First-principles data

According to DFT-r2SCAN, Al(N3)3 in R-3m has a density of 0.82 g/cm³, an energy above competing phases of 659 meV/atom and a cohesive energy of 4.35 eV/atom. At the r²SCAN+U level, W2O5 in C2/c shows a volume of 11.8 Å³ per atom. At the DFT-r2SCAN level, cubic PbTiO3 (211) in Pm-3m shows a surface energy of 0.85 J/m². According to r²SCAN+rVV10, NiHfS3 in P-31c has a net moment of 0.00 μB per atom.